Calculated properties

With r2SCAN meta-GGA, we obtain for an O atom (bonded to 2 Ga and 1 Zn; 2.72 Å from the defect) at an O vacancy holding one H (charge -1; as H on metal; the missing O was bonded to 1 Ga and 3 Zn; nearest metals Ga at 1.8 Å, Zn at 2.0 Å, Zn at 2.0 Å, Zn at 2.6 Å and In at 3.3 Å) in amorphous In-Ga-Zn oxide (In:Ga:Zn = 1:3:6) (remark: not checked against measurements; a learned potential made the glass; it may ionize in a larger cell; metals trap two of the electrons, and in HSE06 such forms are almost never as stable as charge +1; without the cell's charged background, about 0.2 eV higher per unit of positive charge; with the core hole its sign may differ) an initial-state oxygen 1s core-electron binding energy minus its mean value in the film without defects of -0.10 eV and an initial-state O 1s core-level binding energy shift relative to the same atom in the defect-free structure of 0.09 eV.

Calculations on an O atom (bonded to 2 In and 2 Ga; 2.57 Å from the defect) at an O vacancy holding one H (charge -1; as H on metal; the missing O was bonded to 2 In and 1 Ga; nearest metals Ga at 1.5 Å, In at 2.0 Å, In at 2.6 Å, In at 3.2 Å and Ga at 3.2 Å) in amorphous indium gallium oxide with an atomic In:Ga ratio of 2:1 with r2SCAN meta-GGA (remark: not checked against measurements; a learned potential made the glass; it may ionize in a larger cell; metals trap two of the electrons, and in HSE06 such forms are almost never as stable as charge +1; without the cell's charged background, about 0.2 eV higher per unit of positive charge; with the core hole its sign may differ) yield an initial-state oxygen 1s core-electron binding energy minus its mean value in the film without defects of 0.38 eV and an initial-state O 1s core-level binding energy shift relative to the same atom in the defect-free structure of -0.14 eV.

With r2SCAN meta-GGA, we obtain for an O atom (bonded to 4 In; 2.92 Å from the defect) at interstitial H (charge -1; as a hydroxyl; nearest metals In at 2.4 Å, In at 2.5 Å, In at 2.7 Å, In at 2.9 Å and In at 2.9 Å) in amorphous In2O3 (remark: not checked against measurements; a learned potential made the glass; it may ionize in a larger cell; metals trap two of the electrons, and in HSE06 such forms are almost never as stable as charge +1; includes a lasting rearrangement of the glass; without the cell's charged background, about 0.2 eV higher per unit of positive charge; with the core hole its sign may differ) an initial-state oxygen 1s core-electron binding energy minus its mean value in the film without defects of 0.47 eV and an initial-state O 1s core-level binding energy shift relative to the same atom in the defect-free structure of -0.05 eV.

With r2SCAN meta-GGA, we obtain for an O atom (bonded to 1 In and 2 Ga; to 2 In and 2 Ga without the defect; 2.45 Å from the defect) at an O vacancy holding two H (charge +2; as one H on metal and a hydroxyl; the missing O was bonded to 3 In and 1 Ga; nearest metals In at 2.1 Å, In at 2.2 Å, Ga at 2.4 Å, In at 2.4 Å and Ga at 3.7 Å) in amorphous In-Ga-Zn oxide (In:Ga:Zn = 3:2:1) (remark: not checked against measurements; a learned potential made the glass; without the cell's charged background, about 0.2 eV higher per unit of positive charge; with the core hole its sign may differ) an initial-state oxygen 1s core-electron binding energy minus its mean value in the film without defects of 0.74 eV and an initial-state O 1s core-level binding energy shift relative to the same atom in the defect-free structure of 0.41 eV.

With r2SCAN meta-GGA, we obtain for an O atom (neighbours Ga at 1.89 Å (which has 5 O), In at 2.11 Å (5 O), In at 2.14 Å (5 O), In at 2.36 Å (6 O)) in amorphous In-Ga oxide (In:Ga = 1:2) (defect-free, quenched sample 4) (remark: not checked against measurements; a learned potential made the glass) an initial-state oxygen 1s core-electron binding energy minus its mean value in the film without defects of 0.03 eV.

Calculations on an O atom (bonded to 3 Ga; 2.98 Å from the defect) at an O vacancy (charge 0; the missing O was bonded to 2 Ga and 1 Zn; nearest metals Ga at 1.4 Å, Zn at 1.8 Å, Ga at 2.0 Å, Zn at 3.1 Å and Zn at 3.2 Å) in amorphous gallium zinc oxide with an atomic Ga:Zn ratio of 1:1 with r2SCAN meta-GGA (remark: not checked against measurements; a learned potential made the glass; with the core hole its sign may differ) yield an initial-state oxygen 1s core-electron binding energy minus its mean value in the film without defects of -0.05 eV and an initial-state O 1s core-level binding energy shift relative to the same atom in the defect-free structure of -0.20 eV.

Calculations on an O atom (bonded to 3 Ga and 1 Zn; 3.47 Å from the defect) at interstitial H (charge -1; as H on metal; nearest metals Zn at 1.7 Å, Ga at 1.7 Å, Zn at 2.5 Å, Ga at 2.9 Å and Ga at 3.1 Å) in amorphous Ga-Zn oxide (Ga:Zn = 5:1) with r2SCAN meta-GGA (remark: not checked against measurements; a learned potential made the glass; usually not the lowest form at this charge; without the cell's charged background, about 0.2 eV higher per unit of positive charge; with the core hole its sign may differ) yield an initial-state oxygen 1s core-electron binding energy minus its mean value in the film without defects of -0.19 eV and an initial-state O 1s core-level binding energy shift relative to the same atom in the defect-free structure of -0.14 eV.

With r2SCAN meta-GGA, we obtain for an O atom (bonded to 3 In and 1 Ga; to 2 In and 1 Ga without the defect; 2.97 Å from the defect) at interstitial H (charge -1; as a hydroxyl; nearest metals Ga at 2.6 Å, In at 2.7 Å, In at 2.9 Å, In at 2.9 Å and Ga at 2.9 Å) in amorphous indium gallium oxide with an atomic In:Ga ratio of 1:1 (remark: not checked against measurements; a learned potential made the glass; metals trap two of the electrons, and in HSE06 such forms are almost never as stable as charge +1; without the cell's charged background, about 0.2 eV higher per unit of positive charge; with the core hole its sign may differ) an initial-state oxygen 1s core-electron binding energy minus its mean value in the film without defects of -0.12 eV and an initial-state O 1s core-level binding energy shift relative to the same atom in the defect-free structure of -0.08 eV.

Calculations on an O atom (bonded to 3 Ga; 2.65 Å from the defect) at an O vacancy (charge +2; the missing O was bonded to 4 Ga; nearest metals Ga at 2.1 Å, Ga at 2.1 Å, Ga at 2.3 Å, Ga at 2.4 Å and Ga at 3.1 Å) in amorphous Ga2O3 with r2SCAN meta-GGA (remark: not checked against measurements; a learned potential made the glass; without the cell's charged background, about 0.2 eV higher per unit of positive charge; with the core hole its sign may differ) yield an initial-state oxygen 1s core-electron binding energy minus its mean value in the film without defects of 0.47 eV and an initial-state O 1s core-level binding energy shift relative to the same atom in the defect-free structure of 0.60 eV.

Calculations on an O atom (bonded to 4 Zn; 3.94 Å from the defect) at an O vacancy holding two H (charge +2; as one H on metal and a hydroxyl; the missing O was bonded to 2 In and 2 Zn; nearest metals Zn at 1.9 Å, In at 2.2 Å, In at 2.5 Å, Zn at 2.6 Å and Ga at 3.3 Å) in a-InGaZnO (In:Ga:Zn = 1:1:2) with r2SCAN meta-GGA (remark: not checked against measurements; a learned potential made the glass; without the cell's charged background, about 0.2 eV higher per unit of positive charge; with the core hole its sign may differ) yield an initial-state oxygen 1s core-electron binding energy minus its mean value in the film without defects of 0.27 eV and an initial-state O 1s core-level binding energy shift relative to the same atom in the defect-free structure of 0.00 eV.

Calculations on an O atom (of a hydroxyl; neighbours In at 2.07 Å (which has 5 O), In at 2.30 Å (6 O), In at 2.47 Å (6 O); H at 1.010 Å; 1.01 Å from the defect) at interstitial H (charge +1; as a hydroxyl; nearest metals In at 2.6 Å, Zn at 2.6 Å, In at 2.6 Å, In at 2.7 Å and In at 3.2 Å) in amorphous indium zinc oxide with an atomic In:Zn ratio of 1:1 with r2SCAN meta-GGA (remark: not checked against measurements; a learned potential made the glass; without the cell's charged background, about 0.2 eV higher per unit of positive charge; with the core hole its sign may differ) yield an initial-state oxygen 1s core-electron binding energy minus its mean value in the film without defects of 0.66 eV and an initial-state O 1s core-level binding energy shift relative to the same atom in the defect-free structure of 0.68 eV.

With r2SCAN meta-GGA, we obtain for an O atom (bonded to 1 In and 2 Ga; 2.99 Å from the defect) at an O vacancy with one H 2.9 Å away (charge -1; as H on metal; the missing O was bonded to 4 Ga; the metals nearest to the vacant site are Ga at 1.4 Å, Ga at 1.5 Å, Ga at 2.4 Å, Ga at 3.5 Å and Ga at 3.8 Å) in amorphous indium gallium oxide with an atomic In:Ga ratio of 1:5 (remark: not checked against measurements; a learned potential made the glass; metals trap two of the electrons, and in HSE06 such forms are almost never as stable as charge +1; without the cell's charged background, about 0.2 eV higher per unit of positive charge; with the core hole its sign may differ) an initial-state oxygen 1s core-electron binding energy minus its mean value in the film without defects of -0.56 eV and an initial-state O 1s core-level binding energy shift relative to the same atom in the defect-free structure of -0.21 eV.

Calculations on an O atom (of a hydroxyl; neighbours In at 2.14 Å (which has 5 O), In at 2.37 Å (6 O), In at 2.43 Å (5 O); H at 0.986 Å; 0.99 Å from the defect) at interstitial H (charge +1; as a hydroxyl; nearest metals In at 2.5 Å, In at 2.6 Å, In at 2.8 Å, In at 2.9 Å and Ga at 3.1 Å) in a-InGaZnO (In:Ga:Zn = 2:3:1) with r2SCAN meta-GGA (remark: not checked against measurements; a learned potential made the glass; without the cell's charged background, about 0.2 eV higher per unit of positive charge; with the core hole its sign may differ) yield an initial-state oxygen 1s core-electron binding energy minus its mean value in the film without defects of 1.16 eV and an initial-state O 1s core-level binding energy shift relative to the same atom in the defect-free structure of 1.57 eV.

With r2SCAN meta-GGA, we obtain for an O atom (bonded to 1 In, 1 Ga and 2 Zn; 3.07 Å from the defect) at an O vacancy with one H 2.2 Å away (charge -1; as H on metal; the missing O was bonded to 2 In and 1 Ga; the metals nearest to the vacant site are In at 1.4 Å, In at 1.9 Å, Ga at 2.9 Å, Zn at 3.0 Å and Ga at 3.1 Å) in low-density non-crystalline InGaZnO4 (mass density 5.53 g/cm³) (remark: not checked against measurements; a learned potential made the glass; it may ionize in a larger cell; metals trap two of the electrons, and in HSE06 such forms are almost never as stable as charge +1; without the cell's charged background, about 0.2 eV higher per unit of positive charge; with the core hole its sign may differ) an initial-state oxygen 1s core-electron binding energy minus its mean value in the film without defects of 0.43 eV and an initial-state O 1s core-level binding energy shift relative to the same atom in the defect-free structure of -0.06 eV.

Calculations on an O atom (bonded to 2 In and 2 Zn; 3.96 Å from the defect) at interstitial H (charge -1; as H on metal; nearest metals In at 1.9 Å, In at 2.1 Å, Zn at 2.7 Å, Zn at 2.9 Å and In at 3.1 Å) in a-InGaZnO (In:Ga:Zn = 5:1:6) with r2SCAN meta-GGA (remark: not checked against measurements; a learned potential made the glass; usually not the lowest form at this charge; without the cell's charged background, about 0.2 eV higher per unit of positive charge; with the core hole its sign may differ) yield an initial-state oxygen 1s core-electron binding energy minus its mean value in the film without defects of -0.27 eV and an initial-state O 1s core-level binding energy shift relative to the same atom in the defect-free structure of 0.09 eV.

With r2SCAN meta-GGA, we obtain for an O atom (neighbours Zn at 2.02 Å (which has 4 O), In at 2.05 Å (5 O), In at 2.12 Å (6 O)) in a-InGaZnO (In:Ga:Zn = 10:1:1) (defect-free, quenched sample 6) (remark: not checked against measurements; a learned potential made the glass) an initial-state oxygen 1s core-electron binding energy minus its mean value in the film without defects of 0.02 eV.

Calculations on an O atom (bonded to 2 In and 2 Zn; 3.08 Å from the defect) at an O vacancy holding two H (charge +2; as one H on metal and a hydroxyl; the missing O was bonded to 1 In, 1 Ga and 2 Zn; nearest metals Ga at 1.9 Å, Zn at 2.0 Å, In at 2.6 Å, Ga at 3.3 Å and Zn at 3.5 Å) in a-InGaZnO (In:Ga:Zn = 1:1:4) with r2SCAN meta-GGA (remark: not checked against measurements; a learned potential made the glass; the structure isn't a minimum in HSE06; without the cell's charged background, about 0.2 eV higher per unit of positive charge; with the core hole its sign may differ) yield an initial-state oxygen 1s core-electron binding energy minus its mean value in the film without defects of -0.02 eV and an initial-state O 1s core-level binding energy shift relative to the same atom in the defect-free structure of -0.01 eV.

Calculations on an O atom (bonded to 2 Ga and 1 Zn; 2.85 Å from the defect) at an O vacancy (charge +2; the missing O was bonded to 2 Ga and 1 Zn; nearest metals Ga at 2.0 Å, Ga at 2.3 Å, Ga at 2.6 Å, Zn at 2.7 Å and In at 3.4 Å) in a-InGaZnO (In:Ga:Zn = 1:4:1) with r2SCAN meta-GGA (remark: not checked against measurements; a learned potential made the glass; includes a lasting rearrangement of the glass; without the cell's charged background, about 0.2 eV higher per unit of positive charge; with the core hole its sign may differ) yield an initial-state oxygen 1s core-electron binding energy minus its mean value in the film without defects of 0.19 eV and an initial-state O 1s core-level binding energy shift relative to the same atom in the defect-free structure of 0.44 eV.

Calculations on an O atom (bonded to 2 In and 2 Zn; 3.27 Å from the defect) at an O vacancy with one H 4.1 Å away (charge -1; as H on metal; the missing O was bonded to 1 In and 3 Zn; the metals nearest to the vacant site are In at 1.4 Å, Zn at 1.8 Å, Zn at 2.1 Å, Zn at 2.7 Å and Zn at 3.3 Å) in amorphous indium zinc oxide with an atomic In:Zn ratio of 1:3 with r2SCAN meta-GGA (remark: not checked against measurements; a learned potential made the glass; it may ionize in a larger cell; metals trap two of the electrons, and in HSE06 such forms are almost never as stable as charge +1; without the cell's charged background, about 0.2 eV higher per unit of positive charge; with the core hole its sign may differ) yield an initial-state oxygen 1s core-electron binding energy minus its mean value in the film without defects of -0.21 eV and an initial-state O 1s core-level binding energy shift relative to the same atom in the defect-free structure of -0.25 eV.

With r2SCAN meta-GGA, we obtain for an O atom (bonded to 2 In and 1 Zn; to 2 In and 2 Zn without the defect; 3.98 Å from the defect) at interstitial H (charge -1; as a hydroxyl; nearest metals Zn at 2.3 Å, Zn at 2.4 Å, In at 2.4 Å, Zn at 2.5 Å and Ga at 3.3 Å) in amorphous In-Ga-Zn oxide (In:Ga:Zn = 2:1:2) (remark: not checked against measurements; a learned potential made the glass; it may ionize in a larger cell; metals trap two of the electrons, and in HSE06 such forms are almost never as stable as charge +1; without the cell's charged background, about 0.2 eV higher per unit of positive charge; with the core hole its sign may differ) an initial-state oxygen 1s core-electron binding energy minus its mean value in the film without defects of -0.21 eV and an initial-state O 1s core-level binding energy shift relative to the same atom in the defect-free structure of -0.55 eV.

Calculations on an O atom (bonded to 1 Ga and 2 Zn; 2.88 Å from the defect) at an O vacancy holding one H (charge +1; as H on metal; the missing O was bonded to 3 Ga; nearest metals Ga at 1.6 Å, Ga at 2.2 Å, Ga at 2.7 Å, Zn at 3.2 Å and Ga at 3.5 Å) in amorphous gallium zinc oxide with an atomic Ga:Zn ratio of 2:1 with r2SCAN meta-GGA (remark: not checked against measurements; a learned potential made the glass; without the cell's charged background, about 0.2 eV higher per unit of positive charge; with the core hole its sign may differ) yield an initial-state oxygen 1s core-electron binding energy minus its mean value in the film without defects of -0.55 eV and an initial-state O 1s core-level binding energy shift relative to the same atom in the defect-free structure of -0.12 eV.

With r2SCAN meta-GGA, we obtain for an O atom (bonded to 3 In and 1 Ga; 3.28 Å from the defect) at an O vacancy (charge +2; the missing O was bonded to 3 In and 1 Ga; nearest metals In at 2.1 Å, In at 2.2 Å, In at 2.6 Å, Ga at 2.6 Å and In at 3.6 Å) in amorphous indium gallium oxide with an atomic In:Ga ratio of 3:1 (remark: not checked against measurements; a learned potential made the glass; without the cell's charged background, about 0.2 eV higher per unit of positive charge; with the core hole its sign may differ) an initial-state oxygen 1s core-electron binding energy minus its mean value in the film without defects of 0.35 eV and an initial-state O 1s core-level binding energy shift relative to the same atom in the defect-free structure of -0.04 eV.

Calculations on an O atom (bonded to 3 In and 1 Zn; 3.64 Å from the defect) at an O vacancy holding two H (charge 0; as two H on metals; the missing O was bonded to 4 In; nearest metals In at 2.1 Å, In at 2.3 Å, In at 2.4 Å, In at 2.8 Å and Zn at 3.7 Å) in amorphous indium zinc oxide with an atomic In:Zn ratio of 2:1 with r2SCAN meta-GGA (remark: not checked against measurements; a learned potential made the glass; with the core hole its sign may differ) yield an initial-state oxygen 1s core-electron binding energy minus its mean value in the film without defects of 0.17 eV and an initial-state O 1s core-level binding energy shift relative to the same atom in the defect-free structure of -0.05 eV.

With r2SCAN meta-GGA, we obtain for an O atom (bonded to 2 Ga and 1 Zn; 3.09 Å from the defect) at interstitial H (charge +1; as a hydroxyl; nearest metals Zn at 2.3 Å, In at 2.6 Å, Ga at 2.8 Å, Zn at 2.9 Å and Ga at 2.9 Å) in a-InGaZnO (In:Ga:Zn = 1:3:2) (remark: not checked against measurements; a learned potential made the glass; includes a lasting rearrangement of the glass; without the cell's charged background, about 0.2 eV higher per unit of positive charge; with the core hole its sign may differ) an initial-state oxygen 1s core-electron binding energy minus its mean value in the film without defects of -0.45 eV and an initial-state O 1s core-level binding energy shift relative to the same atom in the defect-free structure of -0.17 eV.